{"compound": "Ta₂TiSi₃C₆", "space_group": "P3m1, trigonal", "system": "neutral antisite Ti on the Ta sublattice (site 1 of 2), supercell of 36 atoms", "method": "PBEsol", "mean density of states in a window of roughly ±0.4 eV centred on E_F [states/eV per atom]": 0.310}
{"compound": "RhPtPdSn", "space_group": "Pmmm", "system": "neutral Pt vacancy, 32-atom cell", "method": "LDA", "mean density of states in a window of roughly ±0.4 eV centred on E_F [states/eV per atom]": 0.805}
{"compound": "YSnSe₂O", "space_group": "P4/nmm, tetragonal", "system": "neutral Se monovacancy (4-fold site), supercell of 30 atoms", "method": "r²SCAN+D3(BJ)+SOC", "mean density of states in a window of roughly ±0.4 eV centred on E_F [states/eV per atom]": 0.146}
{"compound": "Y₃NbRu₄", "space_group": "P4/mmm, tetragonal", "method": "HSE06", "mean density of states in a window of roughly ±0.4 eV centred on E_F [states/eV per atom]": 0.333}